Relaxed structures from a DFT study of C on P's site at the In core of the 90° Shockley partial in InP (F-43m)

They can include metastable forms and reference structures, such as a clean host or a free molecule. Learned potentials proposed many of the starting structures, and made any amorphous part.

The defect in the dipole's cell (CIn288P287, net moment 1 μB), relaxed in r2SCAN:
576
Lattice="20.4103 -20.5032 0.021 22.9027 20.5032 -0.0398 0 0 16.707" pbc="T T T"
P 21.231 -17.516 0.017
In 23.628 -16.653 0.021
P 16.278 -14.089 0.017
P 23.515 -14.095 0.012
In 18.698 -13.239 0.015
In 25.899 -13.202 0.007
P 11.412 -10.663 0.03
P 18.673 -10.675 0.009
In 21.089 -9.826 0.006
P 21.136 -7.263 0
In 30.7 -6.426 0.017
In 8.971 -6.329 0.023
P 30.774 -3.866 0.001
P 37.691 -3.921 0
P 8.899 -3.758 0.029
In 3.971 -2.972 0.019
In 1.133 0.434 0.021
P 36.878 2.939 0
P 8.009 3.01 0.017
P 14.838 3.163 0.009
In 17.3 3.897 -0.004
In 24.479 3.871 -0.017
In 39.291 3.852 -0.017
P 17.402 6.432 -0.004
P 24.593 6.427 -0.008
P 31.878 6.365 0.039
In 19.807 7.273 -0.009
In 27.018 7.276 0
In 34.303 7.252 -0.001
P 12.648 9.801 -0.016
P 19.827 9.824 0
P 27.056 9.841 -0.003
In 15.04 10.635 0.028
In 22.226 10.691 -0.008
In 29.477 10.705 0.011
P 22.181 13.249 -0.012
P 29.458 13.276 -0.007
In 17.389 14.036 -0.005
In 24.586 14.108 -0.015
P 24.463 16.665 -0.028
In 19.637 17.5 -0.024
P 3.563 -0.434 0.09
In 8.324 0.453 0.069
In 31.869 3.781 0.105
P 15.005 13.18 0.08
In 10.408 3.866 0.186
In 33.175 -3.065 0.265
P 33.927 -0.612 0.881
P 36.003 -0.612 1.773
In 12.661 -6.32 2.048
P 12.734 -3.735 1.971
In 15.236 -2.978 2.048
P 30.036 -0.49 1.996
In 25.377 0.448 1.989
In 11.485 1.012 1.982
C 11.389 3.167 2.047
In 9.073 7.303 2.042
P 17.629 -17.504 2.102
In 20.04 -16.647 2.106
P 19.913 -14.092 2.101
P 27.093 -14.059 2.074
In 15.026 -13.267 2.107
In 22.32 -13.241 2.099
P 15.032 -10.683 2.101
P 22.286 -10.683 2.091
P 29.445 -10.664 2.079
In 31.856 -9.886 2.085
In 10.207 -9.764 2.122
In 17.46 -9.829 2.101
In 24.686 -9.821 2.09
P 31.845 -7.351 2.087
P 17.516 -7.258 2.102
P 24.719 -7.265 2.084
P 10.221 -7.173 2.113
In 19.945 -6.41 2.09
In 27.12 -6.42 2.082
P 27.224 -3.862 2.071
P 5.233 -3.805 2.117
P 20.095 -3.846 2.089
In 36.518 -3.12 2.105
In 22.523 -2.972 2.075
In 29.621 -3.03 2.085
In 7.65 -2.898 2.145
P 15.742 -0.438 2.092
P 22.93 -0.429 2.055
In 4.828 0.442 2.143
In 18.203 0.435 2.079
In 40.857 0.449 2.056
P 4.401 2.981 2.085
P 18.453 2.984 2.068
P 25.695 2.996 2.058
In 35.544 3.716 2.089
In 28.158 3.826 2.068
In 6.762 3.893 2.054
In 13.479 3.87 2.119
In 20.868 3.856 2.069
P 35.504 6.32 2.075
P 13.796 6.411 2.076
P 20.985 6.41 2.08
P 28.235 6.396 2.081
In 16.196 7.232 2.092
In 30.672 7.243 2.131
In 23.393 7.282 2.08
P 16.227 9.783 2.109
P 23.43 9.841 2.082
P 30.698 9.828 2.099
In 18.617 10.654 2.09
In 25.843 10.703 2.083
P 18.578 13.208 2.092
P 25.815 13.266 2.076
In 20.964 14.085 2.078
In 28.23 14.137 2.083
P 20.839 16.641 2.063
In 23.225 17.513 2.057
P 22.857 20.061 2.058
In 34.227 -6.525 2.213
P 33.031 2.884 2.242
P 7.302 -0.356 2.259
P 34.168 -3.992 2.385
In 32.355 0.405 2.634
In 10.372 3.895 3.898
P 12.291 -0.397 3.956
In 28.827 0.429 4.034
In 37.111 0.425 3.998
In 11.593 -2.894 4.108
P 26.437 -0.437 4.124
P 39.595 -0.434 4.084
P 14.863 3.021 4.106
P 7.941 3.123 4.134
In 39.289 3.839 4.144
In 17.269 3.854 4.149
In 24.485 3.857 4.146
P 10.258 6.45 4.11
In 19.644 17.531 4.142
P 21.236 -17.517 4.194
In 23.634 -16.657 4.197
P 16.276 -14.1 4.19
P 23.51 -14.104 4.186
In 18.696 -13.248 4.188
In 25.905 -13.25 4.174
P 11.415 -10.675 4.201
P 18.676 -10.686 4.183
P 25.854 -10.697 4.176
In 28.25 -9.865 4.174
In 13.83 -9.772 4.183
In 21.09 -9.833 4.179
P 21.139 -7.272 4.173
P 28.248 -7.325 4.173
P 13.857 -7.183 4.166
In 30.661 -6.583 4.181
In 16.305 -6.366 4.18
In 23.546 -6.405 4.17
In 9.02 -6.243 4.207
P 30.641 -4.062 4.157
P 37.707 -3.898 4.204
P 16.418 -3.791 4.179
P 23.684 -3.848 4.161
P 9.044 -3.633 4.213
In 3.942 -2.981 4.195
In 18.891 -2.976 4.168
In 26.092 -2.984 4.157
P 3.566 -0.437 4.181
P 19.292 -0.433 4.197
In 1.152 0.436 4.162
In 21.746 0.441 4.15
In 14.664 0.488 4.229
P 22.055 2.989 4.151
P 29.35 2.952 4.179
P 36.854 2.973 4.161
P 17.393 6.401 4.176
P 24.603 6.42 4.16
P 31.873 6.357 4.241
In 34.306 7.236 4.169
In 12.634 7.299 4.154
In 19.792 7.258 4.168
In 27.026 7.282 4.164
P 12.639 9.834 4.168
P 19.821 9.811 4.173
P 27.072 9.852 4.166
In 15.047 10.621 4.204
In 22.218 10.684 4.17
In 29.495 10.734 4.18
P 22.174 13.24 4.165
P 29.502 13.317 4.167
In 17.392 14.053 4.185
In 24.576 14.1 4.162
P 24.443 16.655 4.15
In 31.852 3.773 4.325
P 15.026 13.157 4.255
In 8.367 0.606 4.424
In 32.932 -3.113 4.464
P 32.25 -0.63 5.105
In 10.832 0.628 5.769
P 30.171 -0.629 5.944
P 36.135 -0.489 6.147
P 11.402 3.091 6.125
P 20.098 -3.847 6.245
In 29.584 -3.121 6.232
In 22.525 -2.975 6.248
P 22.92 -0.433 6.233
In 40.842 0.435 6.168
In 25.338 0.462 6.232
P 18.452 2.986 6.234
P 25.674 3.006 6.244
In 20.867 3.848 6.237
In 6.793 3.892 6.243
In 13.792 3.876 6.246
In 28.122 3.857 6.24
P 13.824 6.43 6.231
In 9.074 7.26 6.206
In 23.396 7.272 6.248
P 25.8 13.247 6.249
In 28.212 14.109 6.25
P 20.841 16.659 6.235
In 23.228 17.529 6.238
P 22.878 20.08 6.214
P 17.607 -17.514 6.276
In 20.023 -16.661 6.28
P 19.905 -14.102 6.279
P 27.086 -14.064 6.277
In 22.313 -13.251 6.275
In 15.069 -13.224 6.279
P 15.05 -10.653 6.267
P 22.277 -10.692 6.271
P 29.452 -10.692 6.256
In 31.849 -9.871 6.282
In 10.212 -9.768 6.289
In 17.476 -9.814 6.267
In 24.677 -9.831 6.262
P 24.707 -7.276 6.262
P 31.844 -7.333 6.292
P 10.226 -7.177 6.288
P 17.525 -7.25 6.253
In 19.952 -6.406 6.258
In 27.109 -6.446 6.263
In 12.661 -6.294 6.272
P 27.188 -3.893 6.258
P 5.199 -3.84 6.275
P 12.726 -3.699 6.278
In 36.506 -3.034 6.274
In 7.604 -2.916 6.285
In 15.232 -2.912 6.293
P 6.997 -0.425 6.341
In 4.627 0.437 6.314
In 18.097 0.445 6.296
P 4.41 2.993 6.263
In 35.636 3.843 6.285
P 20.989 6.406 6.252
P 28.225 6.419 6.26
P 35.553 6.408 6.261
In 16.216 7.258 6.269
In 30.66 7.268 6.306
P 16.239 9.804 6.291
P 23.428 9.831 6.255
P 30.695 9.844 6.274
In 18.631 10.659 6.263
In 25.84 10.686 6.254
P 18.593 13.208 6.264
In 20.972 14.102 6.252
In 34.236 -6.519 6.357
P 15.638 -0.372 6.398
P 33.214 2.942 6.422
P 34.189 -3.979 6.467
In 33.83 0.454 6.814
P 10.553 -0.434 8.095
P 26.623 -0.428 8.248
In 29.119 0.437 8.176
In 37.361 0.401 8.193
In 28.279 -9.822 8.339
P 13.886 -7.219 8.336
In 16.329 -6.397 8.347
P 16.477 -3.84 8.332
P 23.689 -3.836 8.34
In 18.923 -2.985 8.339
In 26.098 -2.957 8.338
In 11.264 -2.902 8.282
P 19.358 -0.45 8.314
P 39.759 -0.444 8.301
In 21.763 0.448 8.313
P 7.935 2.991 8.334
P 22.056 2.996 8.329
P 29.382 2.981 8.307
P 14.995 3.112 8.334
In 10.289 3.913 8.26
In 17.368 3.915 8.338
In 24.48 3.87 8.332
In 39.294 3.851 8.339
P 24.592 6.425 8.343
P 10.252 6.455 8.305
In 12.65 7.267 8.319
In 19.829 7.294 8.344
P 12.647 9.804 8.335
P 27.049 9.832 8.349
In 22.236 10.702 8.344
P 22.184 13.257 8.342
P 29.436 13.252 8.346
In 17.391 14.04 8.348
In 24.587 14.112 8.339
P 24.46 16.667 8.327
In 19.64 17.503 8.33
P 21.233 -17.516 8.369
In 23.631 -16.655 8.367
P 16.28 -14.089 8.373
P 23.515 -14.096 8.365
In 18.701 -13.24 8.369
In 25.898 -13.204 8.351
P 11.412 -10.663 8.383
P 18.674 -10.676 8.361
P 25.874 -10.654 8.352
In 13.836 -9.795 8.36
In 21.09 -9.826 8.359
P 21.136 -7.263 8.351
P 28.302 -7.268 8.35
In 8.945 -6.365 8.379
In 23.546 -6.399 8.35
In 30.701 -6.427 8.369
P 30.777 -3.865 8.355
P 37.693 -3.918 8.353
P 8.849 -3.808 8.381
In 3.965 -2.971 8.374
P 3.555 -0.432 8.446
In 1.127 0.433 8.378
In 8.166 0.421 8.428
P 36.88 2.94 8.355
P 31.877 6.365 8.392
P 17.437 6.454 8.351
In 27.016 7.27 8.352
In 34.302 7.252 8.353
P 19.84 9.841 8.354
In 15.04 10.64 8.379
In 29.468 10.688 8.365
P 15.006 13.184 8.433
In 14.521 0.604 8.535
In 31.867 3.78 8.458
In 33.179 -3.067 8.619
P 33.929 -0.611 9.235
In 12.046 0.627 9.847
P 36.005 -0.613 10.123
P 12.748 -3.708 10.3
P 30.034 -0.489 10.348
In 25.39 0.451 10.335
P 27.084 -14.058 10.43
P 22.288 -10.684 10.445
P 29.447 -10.671 10.43
In 31.857 -9.887 10.437
In 24.688 -9.822 10.444
P 31.845 -7.352 10.441
P 17.515 -7.26 10.445
P 24.719 -7.265 10.437
In 19.943 -6.409 10.44
In 27.122 -6.424 10.436
In 12.666 -6.293 10.396
P 27.223 -3.864 10.424
P 20.095 -3.846 10.435
In 22.523 -2.967 10.425
In 29.62 -3.03 10.438
In 15.273 -2.932 10.399
P 15.917 -0.447 10.419
P 22.948 -0.426 10.389
In 18.283 0.437 10.427
In 40.864 0.45 10.416
P 4.399 2.982 10.439
P 18.502 2.99 10.423
P 25.695 3 10.412
P 11.412 3.067 10.376
In 35.543 3.717 10.442
In 28.158 3.827 10.422
In 6.76 3.9 10.399
In 20.897 3.864 10.427
In 13.772 3.967 10.385
P 35.504 6.321 10.429
P 21.001 6.419 10.433
P 28.236 6.397 10.435
P 13.838 6.494 10.429
In 9.061 7.294 10.384
In 16.243 7.279 10.437
In 23.404 7.288 10.435
P 23.435 9.846 10.435
In 18.635 10.676 10.443
In 25.846 10.705 10.437
P 18.587 13.226 10.446
P 25.812 13.266 10.431
In 20.973 14.096 10.433
In 28.226 14.133 10.438
P 20.844 16.651 10.419
In 23.23 17.52 10.415
P 22.868 20.068 10.427
P 17.636 -17.502 10.458
In 20.049 -16.648 10.464
P 19.917 -14.092 10.456
In 15.025 -13.264 10.461
In 22.324 -13.243 10.455
P 15.03 -10.68 10.455
In 10.21 -9.761 10.476
In 17.46 -9.829 10.45
P 10.229 -7.172 10.463
P 5.226 -3.809 10.472
In 36.518 -3.121 10.458
In 7.646 -2.911 10.508
In 4.796 0.44 10.517
In 30.673 7.243 10.485
P 16.245 9.82 10.463
P 30.701 9.828 10.453
In 34.226 -6.525 10.567
P 33.029 2.884 10.595
P 34.168 -3.992 10.74
P 7.251 -0.373 10.653
In 32.355 0.403 10.989
P 12.323 -0.392 12.239
P 39.59 -0.432 12.437
In 28.827 0.429 12.39
In 37.105 0.425 12.354
P 16.276 -14.1 12.542
P 23.514 -14.105 12.545
In 25.908 -13.25 12.539
In 18.697 -13.247 12.541
P 18.675 -10.684 12.535
P 25.856 -10.699 12.532
In 28.255 -9.875 12.532
In 13.827 -9.764 12.536
In 21.09 -9.832 12.532
P 21.137 -7.27 12.525
P 28.249 -7.333 12.528
P 13.853 -7.173 12.518
In 30.66 -6.583 12.535
In 16.309 -6.381 12.529
In 23.544 -6.402 12.522
P 30.639 -4.062 12.511
P 16.433 -3.815 12.523
P 23.682 -3.844 12.513
In 18.902 -2.981 12.52
In 26.091 -2.981 12.509
In 11.638 -2.864 12.456
P 19.397 -0.451 12.53
P 26.434 -0.433 12.48
In 1.164 0.439 12.537
In 14.719 0.431 12.461
In 21.82 0.445 12.508
P 14.92 2.989 12.454
P 22.069 2.998 12.519
P 29.349 2.953 12.534
P 36.854 2.974 12.513
P 7.882 3.1 12.512
In 39.29 3.84 12.497
In 17.308 3.851 12.496
In 24.496 3.864 12.507
In 10.254 3.971 12.492
P 17.406 6.403 12.524
P 24.609 6.426 12.518
P 10.253 6.503 12.478
In 34.305 7.238 12.523
In 12.649 7.308 12.516
In 19.802 7.263 12.518
In 27.032 7.287 12.52
P 12.64 9.842 12.524
P 19.828 9.816 12.527
P 27.076 9.857 12.521
In 22.224 10.688 12.524
In 29.499 10.739 12.532
P 22.178 13.244 12.521
P 29.509 13.322 12.519
In 17.393 14.056 12.541
In 24.58 14.104 12.517
P 24.449 16.659 12.507
In 19.643 17.533 12.498
P 21.249 -17.514 12.555
In 23.652 -16.659 12.564
P 11.415 -10.673 12.556
In 9.029 -6.234 12.553
P 37.707 -3.894 12.56
P 9.072 -3.626 12.561
In 3.949 -2.979 12.553
P 3.582 -0.433 12.58
P 31.873 6.358 12.596
In 15.049 10.628 12.558
P 15.026 13.163 12.61
In 31.851 3.773 12.679
In 32.93 -3.112 12.818
In 8.387 0.591 12.778
P 32.246 -0.63 13.46
In 10.89 0.682 14.042
P 30.167 -0.63 14.302
P 36.128 -0.489 14.502
In 40.836 0.436 14.523
In 13.764 3.887 14.51
P 17.608 -17.513 14.629
In 20.025 -16.66 14.635
P 19.904 -14.101 14.633
P 27.092 -14.064 14.642
In 15.067 -13.223 14.631
In 22.313 -13.25 14.631
P 15.048 -10.652 14.618
P 22.276 -10.69 14.624
P 29.454 -10.693 14.623
In 31.85 -9.87 14.64
In 10.213 -9.763 14.644
In 17.476 -9.818 14.622
In 24.676 -9.83 14.616
P 17.525 -7.254 14.61
P 24.705 -7.275 14.613
P 31.843 -7.332 14.648
P 10.229 -7.17 14.64
In 19.952 -6.409 14.613
In 27.108 -6.446 14.614
In 12.66 -6.288 14.631
P 27.186 -3.893 14.609
P 5.219 -3.833 14.631
P 20.102 -3.849 14.602
In 29.581 -3.122 14.586
In 15.236 -2.991 14.639
In 22.529 -2.974 14.605
In 36.503 -3.034 14.629
In 7.631 -2.922 14.632
P 15.764 -0.453 14.607
P 22.937 -0.433 14.614
In 18.226 0.44 14.593
In 25.351 0.463 14.6
P 4.43 2.994 14.639
P 18.444 2.99 14.611
P 25.679 3.008 14.605
P 11.382 3.119 14.609
In 35.634 3.842 14.638
In 20.868 3.853 14.604
In 28.126 3.86 14.597
P 13.826 6.434 14.591
P 20.987 6.408 14.609
P 28.227 6.422 14.616
P 35.552 6.407 14.614
In 9.079 7.26 14.605
In 16.218 7.261 14.607
In 23.397 7.274 14.605
P 16.24 9.804 14.644
P 23.43 9.834 14.61
P 30.697 9.849 14.628
In 18.632 10.658 14.615
In 25.843 10.691 14.609
P 18.593 13.207 14.619
P 25.808 13.252 14.603
In 20.972 14.101 14.606
In 28.222 14.115 14.603
P 20.841 16.658 14.589
In 23.228 17.529 14.593
P 22.871 20.078 14.573
In 34.235 -6.518 14.714
P 12.721 -3.691 14.65
P 7.079 -0.423 14.746
In 4.687 0.441 14.7
In 6.812 3.894 14.652
In 30.661 7.272 14.662
P 34.186 -3.979 14.822
P 33.213 2.942 14.775
In 33.823 0.454 15.171
P 10.889 -0.267 16.546
In 29.12 0.436 16.533
In 37.355 0.4 16.547
P 26.626 -0.43 16.615
P 25.872 -10.652 16.705
In 13.837 -9.8 16.713
In 28.275 -9.815 16.698
P 28.299 -7.263 16.704
P 13.886 -7.223 16.691
In 16.331 -6.41 16.707
In 23.547 -6.4 16.704
P 16.48 -3.846 16.701
P 23.69 -3.838 16.696
In 18.93 -2.994 16.696
In 26.099 -2.958 16.692
In 11.314 -2.822 16.684
P 19.336 -0.451 16.696
P 39.751 -0.447 16.652
In 21.756 0.445 16.686
In 15.039 0.697 16.687
P 22.051 2.993 16.691
P 29.385 2.981 16.662
P 10.262 6.42 16.689
In 12.641 7.264 16.689
